Relaxed structures from a DFT study of interstitial Li at the Si core of the basal 30° Shockley partial in SiC (P63mc)

They can include metastable forms and reference structures, such as a clean host or a free molecule. Learned potentials proposed many of the starting structures, and made any amorphous part.

The defect in the dipole's cell (C448LiSi448, charge +3), relaxed in r2SCAN:
897
Lattice="19.1785 -20.1684 -0.681 18.2296 20.1684 0.7312 0 0 12.3107" pbc="T T T"
C 20.724 -0.312 0.03
Si 11.869 0.265 0.049
Si 17.146 0.312 0.039
Si 20.814 -2.203 0.14
C 15.4 -0.33 0.092
C 17.269 -17.958 0.183
Si 20.837 -17.333 0.189
C 20.886 -15.443 0.244
C 20.898 -5.355 0.244
Si 19.102 -4.731 0.232
C 19.056 -2.834 0.164
C 24.449 -2.796 0.195
Si 15.491 -2.218 0.197
Si 26.231 -2.179 0.219
C 15.553 -15.434 0.28
Si 19.117 -14.808 0.254
C 19.14 -12.914 0.287
C 24.501 -12.93 0.311
Si 15.589 -12.283 0.322
Si 20.926 -12.293 0.288
C 15.592 -10.403 0.324
C 20.931 -10.4 0.301
Si 17.37 -9.771 0.301
Si 22.713 -9.771 0.322
C 17.362 -7.879 0.285
C 22.705 -7.866 0.316
Si 15.582 -7.259 0.299
Si 20.916 -7.25 0.284
C 15.563 -5.375 0.273
Si 13.781 -4.754 0.313
Si 24.473 -4.712 0.279
C 13.744 -2.862 0.278
Si 10.25 -2.316 0.337
C 13.806 -12.902 0.363
C 10.256 -10.388 0.428
C 26.288 -10.408 0.382
Si 12.037 -9.768 0.376
Si 28.071 -9.782 0.447
C 12.033 -7.89 0.357
Si 10.253 -7.28 0.418
Si 26.283 -7.236 0.387
C 10.25 -5.411 0.422
C 26.279 -5.315 0.354
C 28.067 -7.863 0.472
Si 8.479 -4.781 0.495
Si 29.896 -4.718 0.529
C 8.487 -2.905 0.535
C 31.67 -5.351 0.587
C 29.926 -2.801 0.584
Si 4.999 -2.221 0.647
Si 8.667 0.247 0.59
C 3.218 -2.844 0.661
Si 31.752 -2.202 0.672
C 5.072 -0.328 0.745
C 31.848 -0.299 0.812
Si 3.325 0.312 0.772
Si 35.424 0.322 0.826
Si 30.14 0.378 0.86
C 3.424 2.202 0.869
Si 7.051 2.785 0.935
C 8.848 2.114 0.988
C 30.208 2.247 1.012
Si 33.751 2.851 0.951
C 7.09 4.683 0.993
Si 5.304 5.334 0.961
Si 7.112 7.852 1.038
Si 28.507 2.968 1.137
Si 10.699 5.292 1.121
Si 32.027 5.384 1.065
C 10.691 7.209 1.122
C 28.48 4.808 1.163
Si 26.705 5.433 1.248
C 26.709 7.299 1.237
Si 12.473 7.847 1.204
Si 28.487 7.916 1.174
C 12.465 9.751 1.213
Si 24.924 10.407 1.229
C 24.928 12.283 1.224
Si 12.474 12.913 1.241
C 24.995 2.267 1.335
C 12.499 4.682 1.259
C 23.182 4.758 1.332
Si 16.076 5.349 1.33
Si 21.396 5.381 1.35
C 16.054 7.245 1.284
C 21.384 7.267 1.313
Si 17.827 7.877 1.306
Si 23.15 7.906 1.288
C 17.818 9.766 1.292
C 23.149 9.779 1.267
Si 14.25 10.385 1.259
Si 19.596 10.401 1.293
C 14.253 12.29 1.277
C 19.603 12.293 1.298
Si 17.828 12.914 1.305
Si 23.158 12.913 1.269
C 17.852 14.804 1.334
C 23.174 14.793 1.299
Si 16.084 15.434 1.331
Si 21.411 15.432 1.334
C 14.344 2.189 1.426
C 19.71 2.216 1.438
Si 12.524 2.784 1.356
Si 17.914 2.839 1.434
Si 23.203 2.882 1.387
C 17.868 4.726 1.363
C 16.129 17.332 1.389
Si 17.926 17.962 1.409
Si 19.806 0.322 1.548
Si 25.077 0.397 1.479
C 17.998 19.858 1.488
C 18.066 -0.322 1.583
C 23.378 -0.3 1.558
Si 14.453 0.298 1.604
C 19.929 -17.96 1.713
Si 18.172 -17.327 1.731
C 16.397 -2.846 1.735
C 21.732 -2.823 1.7
Si 18.149 -2.211 1.691
Si 23.489 -2.195 1.691
C 12.666 -0.351 1.697
C 18.215 -15.44 1.787
Si 16.452 -14.801 1.818
Si 21.794 -14.817 1.793
C 21.818 -12.918 1.825
Si 18.254 -12.289 1.831
Si 23.607 -12.3 1.848
C 18.259 -10.402 1.838
Si 20.039 -9.771 1.837
C 14.694 -7.88 1.847
C 20.031 -7.873 1.825
Si 18.246 -7.254 1.817
C 18.227 -5.365 1.783
C 23.58 -5.343 1.817
Si 16.44 -4.739 1.795
Si 21.776 -4.727 1.777
C 27.192 -2.764 1.813
Si 12.829 -2.233 1.809
C 16.471 -12.912 1.851
Si 12.926 -12.268 1.912
C 12.926 -10.397 1.906
C 23.609 -10.4 1.867
Si 14.703 -9.768 1.866
Si 25.393 -9.773 1.912
C 25.387 -7.855 1.918
Si 12.913 -7.262 1.884
Si 23.594 -7.247 1.858
C 12.895 -5.378 1.868
Si 11.114 -4.755 1.944
Si 27.187 -4.706 1.897
Si 9.363 -9.766 1.976
C 9.362 -7.896 1.962
Si 7.589 -7.27 2.022
Si 28.968 -7.245 2.027
C 7.598 -5.398 2.045
C 28.975 -5.327 2.04
C 11.068 -2.83 1.951
Si 5.838 -4.747 2.104
Si 32.585 -4.73 2.148
Si 7.666 -2.258 2.116
Si 29.018 -2.198 2.109
C 5.876 -2.855 2.161
C 32.626 -2.825 2.209
Si 2.349 -2.209 2.21
C 7.826 -0.367 2.194
Si 34.435 -2.205 2.252
C 2.417 -0.314 2.288
C 29.141 -0.278 2.339
C 34.504 -0.307 2.349
Si 0.668 0.319 2.308
Si 6.026 0.286 2.274
Si 32.757 0.336 2.376
C 6.125 2.174 2.442
Si 4.345 2.818 2.425
C 32.841 2.219 2.484
C 4.394 4.711 2.484
Si 27.587 0.577 2.612
Si 9.781 2.724 2.619
Si 31.108 2.878 2.556
C 9.792 4.644 2.624
C 31.123 4.753 2.609
Si 8.002 5.304 2.557
C 8.008 7.218 2.582
C 27.588 2.358 2.695
Si 29.373 5.426 2.692
C 29.374 7.293 2.702
Si 9.794 7.841 2.651
C 9.788 9.751 2.677
Si 11.571 10.382 2.742
Si 25.814 2.952 2.847
C 25.822 4.801 2.809
Si 13.395 5.326 2.8
C 13.377 7.229 2.759
C 24.042 7.288 2.826
Si 15.154 7.864 2.811
Si 20.49 7.89 2.849
Si 25.814 7.916 2.781
C 15.144 9.758 2.805
C 20.486 9.772 2.831
C 25.815 9.781 2.76
Si 16.926 10.393 2.828
Si 22.26 10.408 2.811
C 11.57 12.296 2.766
C 16.931 12.291 2.839
C 22.267 12.293 2.811
Si 15.154 12.911 2.826
Si 20.495 12.917 2.838
C 11.609 2.135 2.898
C 22.359 2.231 2.946
C 15.193 4.713 2.87
C 20.529 4.737 2.901
Si 18.741 5.364 2.895
Si 24.042 5.414 2.855
C 18.722 7.256 2.852
C 15.176 14.807 2.854
C 20.516 14.802 2.867
Si 18.751 15.435 2.882
C 18.793 17.329 2.938
C 17.042 2.205 2.982
Si 15.238 2.823 2.954
Si 20.568 2.853 2.964
C 15.408 -0.334 3.136
C 20.709 -0.314 3.105
C 26.056 -0.28 3.085
Si 17.15 0.311 3.096
Si 22.441 0.341 3.069
C 19.053 -2.835 3.244
Si 20.81 -2.204 3.221
Si 26.171 -2.243 3.246
C 17.266 -17.957 3.258
Si 20.839 -17.333 3.264
C 20.887 -15.443 3.321
Si 19.117 -14.808 3.331
C 15.564 -5.375 3.348
C 20.896 -5.355 3.324
Si 19.101 -4.732 3.311
C 13.745 -2.866 3.334
C 24.414 -2.814 3.267
Si 15.492 -2.222 3.262
Si 11.793 0.255 3.298
C 15.551 -15.433 3.355
C 13.805 -12.901 3.439
C 19.14 -12.914 3.365
C 24.499 -12.926 3.389
Si 15.588 -12.283 3.398
Si 20.927 -12.293 3.366
C 15.592 -10.402 3.398
C 20.931 -10.4 3.379
Si 17.37 -9.771 3.378
Si 22.713 -9.772 3.4
C 12.033 -7.89 3.434
C 17.362 -7.879 3.361
C 22.705 -7.866 3.395
Si 15.582 -7.259 3.376
Si 20.915 -7.251 3.363
C 26.277 -5.31 3.435
Si 13.783 -4.756 3.385
Si 24.461 -4.727 3.358
C 10.256 -10.386 3.505
C 26.288 -10.408 3.46
Si 12.037 -9.768 3.451
Si 28.071 -9.781 3.526
C 28.067 -7.861 3.55
Si 10.253 -7.281 3.486
Si 26.282 -7.236 3.468
C 10.248 -5.414 3.492
Si 8.476 -4.787 3.584
Si 29.896 -4.719 3.608
C 8.475 -2.916 3.645
Si 10.23 -2.315 3.598
C 31.669 -5.35 3.664
C 3.219 -2.844 3.732
C 29.927 -2.795 3.663
Si 5 -2.221 3.716
Si 31.751 -2.197 3.749
C 5.081 -0.327 3.789
Si 3.33 0.311 3.829
Si 8.595 0.262 3.84
C 31.815 -0.294 3.893
Si 35.421 0.323 3.9
C 3.427 2.201 3.943
Si 30.089 0.386 3.99
Si 7.037 2.8 4.02
Si 33.747 2.852 4.028
Si 5.301 5.339 4.039
C 8.813 2.138 4.085
C 30.19 2.251 4.095
C 7.082 4.693 4.073
Si 32.025 5.385 4.142
Si 7.112 7.852 4.116
C 10.22 -0.506 4.161
Si 28.48 2.957 4.246
C 28.477 4.807 4.241
Si 10.7 5.292 4.195
C 10.692 7.209 4.198
C 12.505 4.687 4.33
Si 26.704 5.436 4.329
C 26.708 7.302 4.314
Si 12.474 7.847 4.282
Si 28.486 7.918 4.25
C 12.466 9.751 4.291
C 23.149 9.781 4.345
Si 14.25 10.385 4.337
Si 24.925 10.408 4.306
C 24.929 12.285 4.3
Si 12.474 12.913 4.319
Si 23.158 12.913 4.345
C 24.992 2.27 4.412
Si 12.537 2.794 4.427
C 17.866 4.725 4.442
C 23.18 4.76 4.41
Si 16.074 5.348 4.409
Si 21.396 5.382 4.428
C 16.053 7.244 4.362
C 21.383 7.268 4.391
Si 17.826 7.877 4.384
Si 23.149 7.908 4.367
C 17.818 9.765 4.37
Si 19.596 10.401 4.371
C 14.252 12.29 4.355
C 19.603 12.293 4.376
Si 17.828 12.914 4.383
C 17.851 14.805 4.412
C 23.174 14.794 4.372
Si 16.084 15.435 4.408
Si 21.411 15.433 4.409
C 14.361 2.191 4.499
C 19.708 2.215 4.518
Si 17.912 2.837 4.513
Si 23.204 2.883 4.466
C 16.128 17.333 4.464
Si 17.925 17.963 4.485
Li 27.289 -0.8 4.622
C 23.354 -0.297 4.619
Si 19.796 0.321 4.628
Si 25.051 0.398 4.567
C 17.995 19.858 4.564
C 18.048 -0.321 4.664
Si 14.539 0.298 4.667
C 19.932 -17.961 4.789
Si 18.172 -17.328 4.806
C 16.386 -2.842 4.814
C 21.732 -2.824 4.78
Si 18.142 -2.21 4.77
Si 23.489 -2.189 4.781
C 12.85 -0.367 4.754
C 18.215 -15.44 4.864
Si 16.451 -14.801 4.895
Si 21.791 -14.813 4.871
C 16.469 -12.911 4.929
C 21.817 -12.916 4.903
Si 18.254 -12.289 4.909
Si 23.606 -12.3 4.927
C 18.259 -10.402 4.916
C 23.609 -10.4 4.946
Si 14.709 -9.773 4.943
Si 20.038 -9.771 4.915
C 14.706 -7.892 4.925
C 20.03 -7.873 4.903
Si 18.244 -7.254 4.895
Si 23.594 -7.246 4.939
C 12.929 -5.417 4.945
C 18.223 -5.364 4.861
C 23.579 -5.343 4.9
Si 16.435 -4.737 4.873
Si 21.775 -4.726 4.857
C 27.187 -2.75 4.907
Si 12.875 -2.26 4.883
Si 12.927 -12.265 4.988
C 12.928 -10.394 4.983
Si 25.393 -9.773 4.99
C 9.365 -7.888 5.041
C 25.387 -7.854 4.997
Si 12.931 -7.282 4.961
Si 11.154 -4.835 5.018
Si 27.187 -4.696 4.984
C 11.169 -3.007 5.021
Si 9.365 -9.762 5.054
Si 7.588 -7.272 5.101
Si 28.968 -7.242 5.106
C 7.59 -5.403 5.125
C 28.975 -5.321 5.12
Si 5.829 -4.753 5.182
Si 32.586 -4.731 5.225
C 5.843 -2.869 5.24
Si 7.602 -2.25 5.198
Si 29.076 -2.214 5.231
C 32.629 -2.826 5.283
Si 2.356 -2.209 5.287
Si 34.436 -2.204 5.327
C 7.615 -0.358 5.294
C 2.434 -0.314 5.363
C 34.509 -0.306 5.418
Si 0.675 0.318 5.383
Si 5.929 0.303 5.365
Si 32.766 0.338 5.448
C 29.111 -0.262 5.486
C 6.1 2.188 5.522
Si 4.334 2.83 5.505
C 32.84 2.222 5.557
Si 31.104 2.879 5.635
C 4.388 4.719 5.562
Si 8.004 5.305 5.634
Si 9.8 2.737 5.686
C 9.798 4.651 5.701
C 31.123 4.756 5.685
C 8.009 7.219 5.66
Si 9.794 7.841 5.728
C 27.589 2.41 5.796
Si 29.375 5.436 5.764
C 13.375 7.227 5.838
C 29.375 7.301 5.776
C 9.788 9.751 5.754
C 25.816 9.785 5.838
Si 11.571 10.383 5.82
C 11.57 12.297 5.844
C 10.245 -0.515 5.899
Si 25.825 2.958 5.922
C 25.818 4.811 5.888
Si 13.393 5.323 5.881
Si 24.042 5.417 5.933
C 18.722 7.256 5.93
C 24.041 7.291 5.904
Si 15.154 7.863 5.889
Si 20.491 7.89 5.928
Si 25.813 7.919 5.859
C 15.144 9.757 5.882
C 20.486 9.773 5.909
Si 16.926 10.393 5.906
Si 22.261 10.409 5.889
C 16.931 12.291 5.917
C 22.268 12.294 5.889
Si 15.155 12.91 5.903
Si 20.496 12.917 5.915
C 15.177 14.807 5.931
C 20.517 14.803 5.944
C 11.64 2.153 5.957
C 22.363 2.23 6.025
Si 15.235 2.822 6.035
Si 20.571 2.852 6.043
C 15.192 4.712 5.951
C 20.53 4.737 5.979
Si 18.742 5.364 5.973
Si 18.752 15.436 5.96
C 18.796 17.331 6.014
C 25.983 -0.275 6.088
Si 22.445 0.339 6.145
C 17.04 2.206 6.065
C 15.401 -0.33 6.248
C 20.711 -0.314 6.184
Si 11.87 0.265 6.204
Si 17.147 0.312 6.195
C 17.267 -17.957 6.334
Si 20.837 -17.333 6.344
C 19.053 -2.835 6.32
Si 20.811 -2.204 6.3
Si 27.599 0.647 6.261
C 15.551 -15.433 6.432
C 20.886 -15.443 6.399
Si 19.116 -14.808 6.409
C 19.14 -12.914 6.442
Si 20.926 -12.293 6.444
C 17.362 -7.879 6.441
Si 20.915 -7.25 6.441
C 15.564 -5.374 6.429
C 20.896 -5.356 6.402
Si 19.101 -4.732 6.389
Si 24.467 -4.714 6.439
C 13.745 -2.862 6.433
C 24.43 -2.804 6.352
Si 15.492 -2.219 6.353
Si 26.197 -2.18 6.403
C 13.804 -12.9 6.517
C 24.501 -12.929 6.467
Si 15.588 -12.283 6.477
C 15.592 -10.402 6.479
C 20.931 -10.4 6.457
C 26.288 -10.408 6.538
Si 12.038 -9.767 6.531
Si 17.37 -9.771 6.456
Si 22.712 -9.771 6.478
C 12.034 -7.889 6.512
C 22.705 -7.865 6.474
Si 15.582 -7.259 6.455
Si 26.284 -7.231 6.547
C 26.28 -5.305 6.516
Si 13.781 -4.754 6.468
Si 10.25 -2.316 6.493
C 10.257 -10.386 6.583
Si 28.071 -9.78 6.603
C 28.067 -7.86 6.627
Si 10.253 -7.28 6.573
C 10.25 -5.411 6.577
C 31.676 -5.355 6.742
Si 8.479 -4.781 6.651
Si 29.904 -4.724 6.695
C 8.487 -2.905 6.69
Si 8.667 0.247 6.746
C 3.218 -2.844 6.816
C 29.952 -2.813 6.76
Si 4.998 -2.221 6.802
Si 31.77 -2.199 6.833
C 5.071 -0.327 6.9
Si 3.325 0.312 6.927
C 31.87 -0.298 6.967
Si 35.422 0.323 6.975
C 3.423 2.202 7.024
Si 30.153 0.356 7.052
C 8.848 2.114 7.144
Si 7.051 2.785 7.091
Si 33.747 2.852 7.103
C 7.09 4.683 7.149
Si 5.304 5.334 7.116
C 30.198 2.248 7.171
Si 32.024 5.386 7.219
Si 7.112 7.852 7.194
Si 28.495 3.012 7.314
C 28.492 4.847 7.325
Si 10.699 5.292 7.276
C 10.691 7.209 7.277
Si 28.487 7.918 7.329
C 12.499 4.682 7.414
Si 26.708 5.442 7.404
C 16.054 7.245 7.44
C 26.707 7.307 7.392
Si 12.473 7.847 7.36
Si 23.15 7.907 7.445
C 12.466 9.751 7.368
C 17.818 9.765 7.447
C 23.149 9.78 7.424
Si 14.25 10.384 7.415
Si 19.596 10.401 7.448
Si 24.925 10.407 7.385
C 14.254 12.288 7.433
C 24.928 12.284 7.379
Si 12.477 12.911 7.398
Si 23.158 12.913 7.425
C 25.006 2.256 7.49
Si 12.524 2.784 7.511
Si 23.218 2.876 7.543
C 17.868 4.726 7.519
C 23.184 4.756 7.488
Si 16.076 5.349 7.486
Si 21.399 5.379 7.506
C 21.385 7.267 7.469
Si 17.827 7.877 7.461
C 19.603 12.293 7.454
Si 17.829 12.914 7.46
C 17.852 14.805 7.489
C 23.173 14.793 7.454
Si 16.084 15.435 7.485
Si 21.41 15.432 7.489
C 16.128 17.334 7.541
Si 25.074 0.365 7.632
C 14.344 2.189 7.582
C 19.712 2.215 7.596
Si 17.915 2.839 7.591
Si 17.925 17.963 7.562
C 17.996 19.858 7.637
C 18.067 -0.322 7.742
C 23.36 -0.299 7.708
Si 19.808 0.323 7.707
Si 18.149 -2.211 7.849
Si 14.453 0.298 7.76
C 19.929 -17.96 7.867
Si 18.171 -17.328 7.884
C 18.214 -15.44 7.942
Si 21.794 -14.818 7.948
C 18.226 -5.365 7.939
Si 21.778 -4.725 7.935
C 16.397 -2.846 7.892
C 21.733 -2.824 7.859
Si 23.494 -2.191 7.86
C 12.666 -0.351 7.852
Si 16.451 -14.801 7.972
C 16.47 -12.912 8.006
C 21.818 -12.918 7.98
Si 18.254 -12.289 7.986
Si 23.607 -12.3 8.003
C 18.259 -10.402 7.994
C 23.609 -10.4 8.023
Si 14.704 -9.766 8.021
Si 20.038 -9.771 7.993
C 14.695 -7.879 8.003
C 20.03 -7.873 7.981
Si 12.914 -7.262 8.039
Si 18.246 -7.254 7.973
Si 23.595 -7.242 8.017
C 12.895 -5.378 8.024
C 23.582 -5.338 7.978
Si 16.44 -4.739 7.951
C 27.209 -2.727 7.984
Si 12.829 -2.233 7.965
Si 12.928 -12.264 8.068
C 12.928 -10.393 8.061
Si 9.364 -9.767 8.132
Si 25.393 -9.772 8.067
C 9.362 -7.896 8.118
C 25.387 -7.853 8.074
Si 11.114 -4.755 8.1
Si 27.193 -4.679 8.062
C 11.068 -2.83 8.107
Si 7.589 -7.271 8.178
Si 28.968 -7.242 8.184
C 7.598 -5.398 8.2
C 28.976 -5.326 8.199
Si 5.838 -4.747 8.259
Si 32.589 -4.732 8.305
C 5.875 -2.855 8.316
Si 7.665 -2.258 8.271
Si 29.056 -2.173 8.291
C 7.826 -0.367 8.349
C 32.636 -2.828 8.368
Si 2.349 -2.209 8.365
Si 34.441 -2.205 8.409
C 2.415 -0.314 8.442
Si 6.025 0.286 8.43
C 34.522 -0.308 8.503
Si 0.666 0.319 8.462
Si 32.781 0.333 8.533
C 29.281 -0.295 8.586
Si 27.653 0.568 8.579
C 6.124 2.174 8.597
C 32.849 2.22 8.636
Si 4.345 2.818 8.58
C 4.394 4.711 8.639
Si 31.113 2.877 8.707
Si 8.002 5.304 8.712
C 8.009 7.218 8.738
Si 9.781 2.724 8.774
C 9.792 4.644 8.779
C 31.127 4.756 8.764
Si 9.793 7.841 8.806
C 9.788 9.752 8.832
C 27.629 2.389 8.879
Si 29.381 5.441 8.85
C 13.377 7.229 8.915
C 29.377 7.305 8.862
Si 25.815 7.916 8.937
C 25.815 9.782 8.917
Si 11.571 10.383 8.898
C 11.57 12.296 8.922
Si 25.854 2.942 8.993
C 15.193 4.713 9.025
C 25.829 4.8 8.962
Si 13.395 5.326 8.955
Si 24.049 5.41 9.008
C 18.722 7.255 9.008
C 24.044 7.286 8.981
Si 15.155 7.863 8.966
Si 20.491 7.889 9.005
C 15.145 9.757 8.96
C 20.486 9.772 8.986
Si 16.926 10.393 8.983
Si 22.26 10.408 8.967
C 16.932 12.29 8.995
C 22.267 12.293 8.967
Si 15.156 12.91 8.981
Si 20.495 12.917 8.993
C 15.179 14.806 9.009
C 20.516 14.802 9.022
Si 18.75 15.435 9.037
C 11.609 2.135 9.053
C 17.042 2.205 9.138
C 22.365 2.23 9.103
Si 15.238 2.824 9.11
Si 20.573 2.852 9.12
C 20.53 4.736 9.057
Si 18.742 5.363 9.051
C 18.792 17.33 9.092
C 26.078 -0.246 9.206
Si 22.456 0.342 9.226
C 15.409 -0.334 9.293
C 20.719 -0.312 9.27
Si 17.151 0.311 9.253
C 17.27 -17.958 9.414
Si 20.838 -17.334 9.42
C 19.056 -2.834 9.401
C 24.454 -2.79 9.426
Si 15.492 -2.222 9.418
Si 20.815 -2.203 9.379
C 15.553 -15.434 9.511
C 20.887 -15.444 9.476
Si 19.116 -14.809 9.486
C 19.14 -12.915 9.52
C 24.499 -12.927 9.544
Si 20.927 -12.293 9.521
C 20.931 -10.4 9.534
Si 17.37 -9.771 9.533
C 17.362 -7.879 9.517
Si 15.582 -7.259 9.532
Si 20.916 -7.25 9.519
C 15.564 -5.375 9.504
C 20.897 -5.355 9.481
Si 13.782 -4.756 9.541
Si 19.102 -4.731 9.467
Si 24.477 -4.704 9.513
C 13.745 -2.866 9.49
Si 26.235 -2.142 9.454
Si 11.793 0.255 9.453
C 13.806 -12.901 9.595
Si 15.589 -12.283 9.554
C 15.592 -10.402 9.554
C 26.288 -10.408 9.615
Si 12.038 -9.767 9.607
Si 22.713 -9.771 9.556
C 12.034 -7.89 9.589
C 22.705 -7.865 9.551
Si 10.253 -7.281 9.641
Si 26.285 -7.23 9.622
C 10.248 -5.414 9.648
C 26.283 -5.307 9.589
C 10.257 -10.386 9.663
Si 28.071 -9.781 9.681
C 28.067 -7.861 9.705
Si 8.476 -4.787 9.739
C 31.674 -5.355 9.82
Si 29.901 -4.721 9.768
C 8.475 -2.915 9.801
C 29.942 -2.815 9.827
Si 10.23 -2.315 9.753
C 3.218 -2.844 9.888
Si 5 -2.221 9.872
Si 31.763 -2.198 9.911
C 5.08 -0.327 9.944
Si 3.329 0.311 9.984
Si 8.594 0.262 9.995
C 31.882 -0.299 10.061
Si 35.427 0.321 10.059
Si 30.164 0.362 10.102
C 3.426 2.201 10.098
C 8.813 2.137 10.24
Si 7.036 2.8 10.176
Si 33.751 2.851 10.182
C 7.082 4.693 10.228
Si 5.301 5.339 10.194
C 10.22 -0.506 10.316
C 30.222 2.243 10.252
Si 32.028 5.385 10.296
Si 7.112 7.852 10.271
Si 28.516 2.966 10.37
C 28.491 4.815 10.406
Si 10.7 5.292 10.35
C 10.692 7.209 10.353
Si 12.474 7.847 10.437
Si 28.488 7.919 10.41
C 12.466 9.75 10.446
C 12.505 4.687 10.485
Si 26.713 5.431 10.48
C 16.053 7.244 10.518
C 21.385 7.267 10.547
C 26.71 7.299 10.47
Si 17.827 7.877 10.539
Si 23.151 7.905 10.521
C 17.818 9.765 10.525
C 23.15 9.779 10.501
Si 14.25 10.384 10.492
Si 19.596 10.401 10.526
Si 24.925 10.408 10.462
C 14.254 12.288 10.51
C 19.603 12.293 10.532
C 24.929 12.285 10.456
Si 12.476 12.911 10.475
Si 17.829 12.914 10.539
Si 23.158 12.913 10.501
C 23.174 14.794 10.527
C 25.006 2.272 10.563
Si 12.537 2.794 10.582
Si 23.214 2.881 10.618
C 17.867 4.725 10.597
C 23.185 4.757 10.564
Si 16.074 5.348 10.564
Si 21.399 5.381 10.582
C 17.852 14.804 10.568
Si 16.085 15.434 10.564
Si 21.41 15.433 10.564
C 16.131 17.332 10.623
Si 17.926 17.962 10.642
Si 25.11 0.403 10.68
C 14.36 2.191 10.654
C 19.709 2.215 10.673
Si 17.913 2.837 10.668
C 17.999 19.858 10.721
C 18.051 -0.32 10.821
C 23.399 -0.293 10.79
Si 14.538 0.298 10.822
Si 19.801 0.322 10.785
C 19.932 -17.961 10.946
C 21.744 -2.82 10.935
Si 18.143 -2.21 10.925
Si 23.51 -2.189 10.93
C 12.85 -0.366 10.909
Si 18.173 -17.329 10.964
C 18.215 -15.441 11.02
Si 21.791 -14.814 11.026
C 18.223 -5.364 11.016
Si 16.435 -4.737 11.029
Si 21.782 -4.723 11.011
C 16.386 -2.842 10.97
Si 12.874 -2.26 11.038
Si 16.452 -14.801 11.051
C 16.47 -12.912 11.085
C 21.816 -12.916 11.058
Si 12.928 -12.266 11.146
Si 18.254 -12.289 11.064
Si 23.606 -12.301 11.082
C 12.928 -10.395 11.139
C 18.259 -10.402 11.071
C 23.609 -10.401 11.101
Si 14.709 -9.773 11.099
Si 20.038 -9.771 11.07
Si 25.393 -9.773 11.144
C 14.706 -7.892 11.08
C 20.029 -7.873 11.058
C 25.387 -7.855 11.15
Si 12.93 -7.282 11.117
Si 18.244 -7.254 11.051
Si 23.596 -7.242 11.092
C 12.929 -5.417 11.101
C 23.585 -5.337 11.052
Si 27.189 -4.685 11.134
C 27.201 -2.738 11.057
Si 9.365 -9.762 11.21
C 9.365 -7.888 11.196
Si 11.154 -4.835 11.174
C 11.169 -3.007 11.176
Si 7.588 -7.272 11.257
Si 28.967 -7.243 11.261
C 7.59 -5.403 11.28
C 28.974 -5.327 11.275
Si 5.828 -4.753 11.337
Si 29.031 -2.19 11.342
Si 32.587 -4.733 11.382
C 5.843 -2.869 11.396
C 32.632 -2.83 11.446
Si 2.356 -2.209 11.443
Si 7.602 -2.25 11.353
C 7.614 -0.357 11.449
Si 34.439 -2.205 11.488
C 2.435 -0.314 11.52
Si 0.676 0.317 11.541
Si 5.929 0.303 11.521
C 29.182 -0.28 11.582
C 34.523 -0.309 11.586
Si 32.784 0.333 11.607
C 6.1 2.187 11.677
C 32.853 2.219 11.718
Si 4.334 2.83 11.661
C 4.387 4.719 11.717
Si 9.8 2.737 11.841
Si 31.121 2.88 11.78
C 31.129 4.755 11.843
Si 8.003 5.305 11.789
C 8.009 7.218 11.815
Si 27.627 0.546 11.902
C 27.604 2.341 11.931
C 9.798 4.651 11.856
Si 29.38 5.433 11.922
C 29.377 7.298 11.938
Si 9.794 7.84 11.883
C 9.788 9.75 11.909
C 25.828 4.795 12.042
Si 13.393 5.323 12.036
C 13.375 7.227 11.993
Si 15.154 7.863 12.044
Si 25.816 7.915 12.013
C 15.144 9.757 12.038
C 25.816 9.782 11.994
Si 11.571 10.383 11.975
Si 22.261 10.408 12.044
C 11.57 12.296 11.999
C 22.268 12.294 12.044
C 10.245 -0.515 12.055
C 11.639 2.153 12.112
Si 25.828 2.944 12.073
C 15.192 4.712 12.106
C 20.53 4.737 12.133
Si 18.742 5.364 12.127
Si 24.046 5.41 12.086
C 18.723 7.256 12.085
C 24.045 7.286 12.059
Si 20.491 7.89 12.082
C 20.486 9.772 12.064
Si 16.926 10.393 12.061
C 16.932 12.29 12.072
Si 15.155 12.91 12.059
Si 20.496 12.917 12.071
C 15.178 14.806 12.088
C 20.518 14.803 12.1
Si 18.752 15.436 12.116
C 17.039 2.206 12.219
C 22.365 2.231 12.177
Si 15.235 2.823 12.19
Si 20.571 2.852 12.196
C 18.796 17.331 12.171
C 26.075 -0.265 12.331
Si 22.46 0.343 12.298
